- AlNb3 in Pm-3n, anti-site disordering, long-range order parameter S = 0.00, with 1 fully ordered and 0 fully disordered: DFT-PBEsol typical Al–Al nearest-neighbor distance 2.76 angstrom, typical nearest-neighbor distance from Al to Nb 2.65 angstrom, typical Nb–Nb nearest-neighbor distance 2.59 angstrom